Simulation summary

We ran MS0 on Zr2CN in Pmmn, No. 59 (remark: doubtful: it includes the strain energy of another functional's geometry) and found that its energy of formation is -1.42 eV/atom. We ran HSE06 on Ni2CuAl in Fmmm and found that its density of states within about 0.4 eV of the Fermi level is 0.234 states/eV per atom.